ZnSe (space group F-43m) doped with Al to 1.4×10²¹ cm⁻³ (6.25% substitution of Zn), periodically doped with neutral impurities, r2SCAN cell parameters from before doping, excluding SOC / HSE06 on r2SCAN geometries (remark: this method missed its lab check) / theoretical change in the band gap (undoped host with as many electrons in jellium): -0.135 eV
amorphous Si3N4 functionalized with NH2 (4.3/nm²) and NH (4.3/nm²), etch step (*N)2(*NH)SiF + HF(g) → (*N)(*NH)SiF2 + *NH (HF breaking the Si-N back bond (to *N), with a neighbouring group of the surface as the proton's relay), Si site, starting coordination 1 F (1.61 Å) + 3 N (1.70, 1.78, 1.82 Å), rupture of the 1.82 Å bond, lateral cell area 1.16 nm² / r2SCAN+rVV10 (remark: not checked against measurements; one patch of a glass that a learned potential made; one site of one small amorphous model; the surface is metastable, as it has a lower form) / adsorption energy before reaction (negative if bound): -0.73 eV / reaction energy (from the separated reactants to the product, at the best site found): -2.25 eV
ligand-exchange pathway from ReF6 + Al(C2H5)3 to Re(C2H5)F5 + Al(C2H5)2F in the gas phase / ωB97X-D3(BJ) / Re-C distance (new bond in the first product): 2.08 Å / Re-C Mayer bond order (new bond in the first product): 1.04 / Hirshfeld charge on the Re in the first product: 0.83 e / Al-F distance (new bond in the second product): 1.67 Å / Al-F Mayer bond order (new bond in the second product): 1.06 / Hirshfeld charge on the Al in the second product: 0.63 e
HfZrO4 [Pc, no. 7], N_{O}–Ta_{Hf} pair, polar orthorhombic phase, Hf and Zr in alternate (001) planes, charge -1, spin 1/2, on the O site with 2 Hf and 2 Zr at a mean 2.19 Å, about C1 symmetry, nucleus: Hf with 7 O at 2.03 to 2.29 Å, 3.82 Å from the atom with the most spin / DD-PBE0 on HSE06 geometries / net spin on the atom (in its Voronoi cell): 0.003 electrons
hydroxylated m-HfO2(-111) with 2.3 terminal and 2.3 bridging OH groups per nm², reaction Fe(CO)5 → Fe(CO)4* + CO (neutral ligand's displacement), surface cell area 1.31 nm² / ωB97M-V//r2SCAN+rVV10 (remark: not checked against measurements; its electronic state is in doubt) / activation barrier (from the adsorbed state): 1.53 eV / transition-state energy (relative to the separated reactants): 0.59 eV / reverse barrier (from the adsorbed products): 0.85 eV
oxygen ingress at the (10-11) face of ruthenium, 15.1 O/nm² (10/cell), weakest-bound adatom, surface → subsurface (≤ 2.15 Å deep), most stable site of each, rest on the surface / r2SCAN+rVV10 on rescaled rev-vdW-DF2 geometries (remark: not checked against measurements; a lower route may have been missed; the highest saddle may be that of a move along the surface) / overall barrier (without zero-point energy): 2.15 eV
orthorhombic NiSi [Pnma, no. 62], Bi_{Ni} defect / PBEsol on r2SCAN geometries (remark: not checked against measurements) / solution energy (against bulk Bi and bulk Ni): 6.22 eV
α-Al2O3 [R-3c, no. 167], Mg_{Al}–Zn_{Al} pair, q = +1, S = 3/2, approximately C1 symmetry / PBEsol on HSE06 geometries / net spin on all the Al atoms: -0.01 electrons / net spin on all the Mg atoms: 0.01 electrons / net spin on all the O atoms: 2.83 electrons / net spin on all the Zn atoms: 0.18 electrons
gas-phase dissociation La(OH)(OiPr)2 → La(OH)(OiPr) + OiPr / ωB97M-V//ωB97X-D3(BJ) (remark: not checked against measurements) / bond dissociation energy at 0 K: 4.78 eV
cubic RuSi [Pm-3m, no. 221], constant hydrostatic P = 8 GPa, tension ∥ [100], other σij relaxed, σ and ε referenced to the state under P alone / DFT (r2SCAN) / volume change (at 1% tensile strain): 0.6 % / volume change (at 2.5% tensile strain): 1.4 % / volume change (at 5% tensile strain): 2.8 % / volume change (at 7.5% tensile strain): 3.9 % / volume change (at 8.8% tensile strain): 4.3 %
AlN, C_{N}–Zn_{Al} pair, charge -1, spin 1/2, about C3v symmetry, nucleus: Al with 4 N at 1.89 to 1.93 Å, 2.86 Å from the atom with the most spin / DD-PBE0 on HSE06 geometries (remark: the isotropic part lacks core polarization) / isotropic ²⁷Al hyperfine coupling a: -1.94 MHz / axial ²⁷Al hyperfine coupling b (A∥ = a + 2b): 0.47 MHz
alpha-quartz SiO2 [P3221], C on Si's site next to Ge on Si's site, net spin 1 μB at charge +1 and 0 μB at charge 0 / DFT (r2SCAN) (remark: from an extrapolated curve; such values missed their lab check) / relaxation energy (charge +1, from the geometry of charge 0): 1.59 eV